interstitial H in amorphous In-Ga-Zn oxide (In:Ga:Zn = 1:1:4), 156-atom sample no. 2, Fermi level at the conduction band minimum, against ½H2
functional: HISS
remark: a learned potential made the glass; the activation energy is too high, to judge by measurements
E_f + E_m (lowest formation energy, long-range migration barrier), q = +1: 0.47 eV

AlCl3/hydroxylated m-HfO2(-111), OH density 2.3 nm⁻² terminal and 2.3 nm⁻² bridging, coverage 0.76 per nm², intact
functional: RPBE-D3//r²SCAN+rVV10
remark: not checked against measurements; counts from the monomer, though the vapour can be largely dimers
adsorption energy (negative if bound): -2.66 eV

CNH2(ads) → CNH(ads) + H(ads) on HfN(100) with mixed Hf/N termination
functional: RPBE//rev-vdW-DF2
remark: the program warned about an electronic state
intrinsic activation energy of the surface step, from the adsorbed reactant: 0.67 eV

Rh self-diffusion along the coincidence interface of Rh(111) with Si-terminated 3C-SiC(111), matched at 4:3 surface cells, rotated by 30°, SiC strained by 0.7% and 0.7%
functional: RPBE
remark: the same calculation in r2SCAN missed its lab check; an idealized interface; metastable, as the host can rebuild around the defect; may depend on the cell's width
activation energy in the easiest direction minus the bulk value: -0.59 eV

hydroxylated (0001) surface of α-Al2O3 with a bridging OH density of 15.3 nm⁻², Hf atom (in C9H24HfN3; bonded to 3 N, and to 3 O of the surface) of the adsorbed product of the step O-H* + Hf(NEtMe)4 → O-Hf(NEtMe)3* + HNEtMe, coverage 0.73 per nm²
functional: HSE06 ΔSCF on r²SCAN+rVV10 geometries
remark: its lab check passed, but had no case like this; its calibration, in a metal, may not carry over; the product may have lower forms; less sure for a transition metal in a compound
Hf 4f7/2 XPS peak position on a binding-energy scale zeroed at the adsorbate-free surface's vacuum level and calibrated with one measured line: 19.15 eV

gas-phase dissociative ionization e⁻ + Ta(NtBu)(NMe2) → Ta(NtBu)⁺ + NMe2 + 2 e⁻
functional: PBE0-D3(BJ)//ωB97X-D3(BJ)
remark: not checked against measurements; a ground state's spin is unsure
0 K thermochemical threshold energy: 10.43 eV

gas-phase negative ion formation via e⁻ + TaO2Cl → TaOCl + O⁻
functional: B2GP-PLYP-D3(BJ)//ωB97X-D3(BJ)
remark: not checked against measurements; a ground state's spin is unsure; lacks the spin-orbit correction
0 K thermochemical threshold energy: 5.74 eV

Rh-for-W substitution in amorphous W39Si23N38, mean over sites
functional: PBEsol on r²SCAN geometries
remark: not checked against measurements; a learned potential made the glass; sites were chosen for an easy hop of the host's atom
migration barrier into a neighboring W vacancy: 1.23 eV

one Cd atom on free-standing monolayer 1H-WS2 with one W vacancy
functional: r²SCAN+rVV10
remark: this method missed its lab check
E_ads at the most favorable site, referenced to the isolated atom, positive for binding: 2.49 eV
E_f at the lowest-energy site (μ_Cd = bulk Cd): -1.16 eV
relative energy of the deepest site (zero: adatom on pristine sheet): -2.27 eV

monoclinic ZrO2 (P21/c), W on Zr's site, net spin 2 μB at charge 0 and 3 μB at charge -1
functional: HSE06
remark: the host also self-traps holes; such energies were too low in their lab check
E_em for hole capture at q = -1 (vertical, if radiative): 3.49 eV

otherwise bare GaN(11-20), reaction H2(g) + Cl* → H* + HCl(g) (exchange with a surface group; the molecule's H atom bonds to the surface group's Cl atom, and the rest of the molecule stays on the surface) at a surface Ga atom, a neighbouring N bears H, 1.14 nm² cell
functional: RPBE//r²SCAN+rVV10
remark: not checked against measurements
adsorption energy before reaction (negative if bound): 0.08 eV
reaction energy from separated reactants to separated products: 0.89 eV
E(adsorbed products) − E(separated reactants), before desorption: 0.75 eV
desorption energy of the gaseous product: 0.14 eV

product complex of the gas-phase reaction WF6 + Si(OH)(OSiH3)3 → W(OSi(OSiH3)3)F5 + HF, singlet; second reactant: a molecular model of a lone silanol; surface modeled: silica
functional: ωB97X-D3(BJ)
entropy relative to the separated reactants at 298 K and 1 bar: -171.4 J/(mol K)
Hirshfeld partial charge summed over the first reactant's atoms: -0.06 e

one extra Zn atom in amorphous SiC:H containing 42% H, Fermi level at mid-gap
functional: r²SCAN
remark: not checked against measurements; the glass is a bond-switching model; no lower charge was tried
minimum-energy charge state q: 0.00 e

an α-In2Se3-type monolayer of Ga2Se3, at -4% biaxial strain, in a form with sixfold metals and the middle anion centred (AbCaB), on the polar form's lattice
functional: HSE06 on r²SCAN+rVV10 geometries
remark: not checked against measurements
energy relative to the polar phase: 325.88 meV per 5-atom cell

cleavage of the Si–N bond in the silicon nitride model cluster Si(NH2)3-NHSiH3 by aqueous OH⁻ in the presence of N(CH3)4⁺, 3 further explicit waters, etchant at 1 mol/L, its parts already together, associative path
functional: LC-ωPBE-D3(BJ)/SMD//B3LYP-D4
remark: this method missed its lab check
ΔG(INT4) vs. separated reactants (adduct, 25 °C): 53.5 kJ/mol
ΔG of TS5 (Si–N cleavage) vs. separated reactants at 25 °C: 64.7 kJ/mol
ΔG_PC relative to isolated reactants (T = 25 °C): -18.8 kJ/mol

pristine Mo(110), reaction benzotriazole → C6H5N3* (with its ring open), 1.12 nm² cell, gas at 10 Pa
functional: transition-state theory on r²SCAN+rVV10
remark: this method missed its lab check on sticking probabilities
Arrhenius parameter E_a for the rate constant from the adsorbed state at 250 °C: 0.15 eV
log₁₀ of the Arrhenius prefactor for the surface reaction starting from the adsorbed state, in s⁻¹, at 250 °C: 13.3
decadic logarithm of the rate coefficient in s⁻¹ for reaction out of the adsorbed state at 250 °C: 11.8
log10(k_−1/s⁻¹) for the reverse step at 250 °C: 2.5
log10 of the reactive uptake coefficient at 250 °C: 0.0

NO substituting for S in freestanding monolayer 2H-MoS2
functional: rev-vdW-DF2
remark: the same atoms are lower as another defect; not checked against measurements
formation energy when neutral (from N2 gas, O2 gas and α-S): 1.15 eV

amorphous Ga2O3, O atom (bonded to 3 Ga; 3.69 Å from the defect) at an O vacancy (charge 0; the missing O was bonded to 3 Ga; nearest metals Ga at 1.6 Å, Ga at 1.6 Å, Ga at 3.0 Å, Ga at 3.1 Å and Ga at 3.8 Å)
functional: LAK on r²SCAN geometries
remark: such values missed their lab check; a learned potential made the glass
¹⁷O QCC (C_Q): 3.89 MHz

P21/c monoclinic phase of HfO2 with Cr dopants at 6.25% of cation sites and charge-neutralizing O vacancies at 1.56% of sites, stress-free, one quasi-random Hf30Cr2O63 cell
functional: PBEsol
remark: not checked against measurements
shortest lattice parameter of the pseudocubic cell: 5.092 Å
pseudocubic lattice parameter b_pc, with a_pc ≤ b_pc ≤ c_pc: 5.146 Å
long-axis lattice parameter of the pseudocubic cell: 5.280 Å

Al/Sc-terminated L12 Al3Sc(210) with a flat, clean surface, primitive surface cell
functional: r²SCAN + Boltzmann transport
remark: this method missed its lab check on pure metals
degree of diffuse electron scattering, 1 - p (0 when purely specular): 0.634
dρ/d(1/t) per surface in the thick-film limit, averaged over transport directions: 16.21 μΩ cm nm
resistivity size-effect coefficient per surface, Δρ × t, thick-film limit, transport along [001]: 13.34 μΩ cm nm
resistivity size-effect coefficient per surface, Δρ × t, thick-film limit, transport along [1-20]: 19.12 μΩ cm nm
1 - p, unrelaxed (0 for a specular surface): 0.634
slope of film resistivity versus inverse thickness per surface, thick-film limit, if surface scattering were fully diffuse: 25.58 μΩ cm nm

freestanding GeO2 thin film with (001) surfaces and 5 cation layers derived from the orthorhombic α-PbO2-type structure (Pbcn), indexed on a 4.3 × 5.3 × 4.8 Å cell, bare
functional: r²SCAN+rVV10
remark: not checked against measurements
cation-plane spacing d(1–2), numbered from the outermost plane, mean of top and bottom: 2.400 Å
cation-plane spacing d(2–3), numbered from the outermost plane, mean of top and bottom: 2.398 Å

tetragonal (P42/nmc) Hf0.5Zr0.5O2 with Ce on 6.25% of the cation sites, clamped to the polar phase's (001) plane at -1% biaxial strain, in its own lowest orientation, one quasi-random Hf15Zr15Ce2O64 cell
functional: r²SCAN
remark: not checked against measurements
average high-frequency dielectric constant ε_∞: 5.05

an O vacancy near the interface of amorphous SiO2 on amorphous InGaZnO4, 1.6 Å into the amorphous SiO2 from interface 1, at a site bonded to 2 Si + 1 Zn
functional: HSE06
remark: one site in one model; shallow levels aren't counted
charge state stable throughout the band gap of amorphous InGaZnO4: 2 e

amorphous indium gallium oxide (In:Ga = 2:1) with self-trapped holes forming a peroxide defect of charge +2, on atoms within a few Å of an O site at the top of the valence band, originally bonded to Ga at 1.94 Å, In at 2.14 Å, In at 2.14 Å
functional: HSE06 (relaxed in HSE06)
remark: a learned potential made the glass; not checked against measurements, and a related check on crystals missed; one site in one model
effective correlation energy U: -0.85 eV